DFT results

1. Mo$_{3}$BaSb$_{3}$ (P6$_{3}$/m, No. 176): r2SCAN meta-GGA density 7.04 g/cm³, energy above competing phases 28 meV/atom, cohesive energy 4.16 eV/atom, states at Fermi level 0.68 per eV per atom
2. Ti2CuAl5 (P4/mmm): r2SCAN, from the elastic constants longitudinal sound speed of a polycrystal 7.69 km/s, shear sound speed of a polycrystal 4.69 km/s, Debye temperature from the elastic constants 625 K
3. Cs$_{3}$NiO$_{6}$ (C2, No. 5): r2SCAN+U density 3.70 g/cm³, energy above competing phases 43 meV/atom
4. FeMgLiF$_{6}$ (Pc, No. 7): r2SCAN+U density 3.33 g/cm³, energy above competing phases 38 meV/atom
5. SrGdH4 (P4/mmm): r2SCAN meta-GGA formation energy -0.65 eV per atom
6. rock-salt YSb: r2SCAN meta-GGA formation energy -1.40 eV per atom [observed: formation enthalpy = -50 kcal/mol (NaCl type)]
7. PdCa$_{2}$Ge$_{3}$ (P6/mmm, No. 191): DFT (PBE) net magnetic moment 0.00 μB per atom
8. Cs2Te (Fm-3m): r2SCAN meta-GGA net magnetic moment 0.00 μB per atom
9. Mo$_{3}$Si$_{4}$O$_{8}$S$_{6}$ (P$\bar{6}$2m, No. 189): r2SCAN+rVV10 density 3.58 g/cm³, energy above competing phases 42 meV/atom, cohesive energy 5.87 eV/atom
10. YH2Br (R-3m): r2SCAN+rVV10 density 4.55 g/cm³, energy above competing phases -17 meV/atom, cohesive energy 3.89 eV/atom
11. GaBeAsTe (Pmn2$_{1}$, No. 31): HSE06 hybrid DFT computed least direct gap 2.32 eV
12. KAgPdBr6 (P21): HSE06 hybrid DFT computed least direct gap 1.54 eV
13. TcAsP$_{3}$ (P$\bar{1}$, No. 2): r2SCAN meta-GGA energy given off on taking up O2 5.66 eV per molecule, mass that the first step takes up as O2 57.2 %
14. rock-salt MnO (Fm-3m), transition: Néel: r2SCAN fit to orders, Monte Carlo Néel temperature by the fit to orders 158 K [observed: Néel temperature = 116 K (rock-salt, neutron diffraction)]
15. Fe5Nb2O12 (R3): r2SCAN+rVV10 net magnetic moment 0.21 μB per atom
16. NiAlO$_{3}$H (Cmc2$_{1}$, No. 36): r2SCAN+U largest atomic moment 1.61 μB, magnetisation 0.00 T, lead of parallel spins over the best other order -50 meV per magnetic atom
17. BaAlBO4 (P21/c): r2SCAN meta-GGA density 4.51 g/cm³, energy above competing phases 32 meV/atom, cohesive energy 6.39 eV/atom
18. Co$_{2}$KO$_{4}$ (P2$_{1}$/m, No. 11): r2SCAN+U net magnetic moment 0.00 μB per atom
19. VReBr6 (P42/m): r2SCAN+U+rVV10 largest altermagnetic splitting 0.38 eV, mean altermagnetic splitting 0.105 eV, lead of the best altermagnetic order over the best other 1.1 meV per magnetic atom
20. Nb$_{4}$YN$_{5}$ (R$\bar{3}$m, No. 166): r2SCAN meta-GGA formation energy -1.41 eV per atom
21. Mn$_{2}$Sb$_{2}$Te$_{5}$ (P$\bar{3}$m1, No. 164): HSE06 hybrid DFT computed least direct gap 0.98 eV
22. Ir$_{3}$Cr (P6$_{3}$/mmc, No. 194): DFT (PBE) net magnetic moment 0.15 μB per atom
23. RbLu2F7 (Imma): r2SCAN+rVV10 formation energy -4.01 eV per atom
24. PdPt<sub>2</sub>I<sub>6</sub> (P2<sub>1</sub>/c): r2SCAN+rVV10 formation energy -0.18 eV per atom